First-principles data

Within HSE06+D3(BJ), the point defect Si$_{\mathrm{Sb}}$ in a sheet of BiSbSe$_2$Te (on 1 of 7 sublattice sites) (remark: doubtful) is found to have a calculated maximum gap around the Fermi energy of 0.554 eV.